Simulation summary

With r²SCAN, we obtain for K₂Sb₂SO₄F₆ (P2₁/c) an energy separation between the two highest valence bands of 0.00 eV.
Calculations on Li₃AtBr₂ (Cc) with r2SCAN+rVV10 yield an energy separation between the two highest valence bands of 0.21 eV.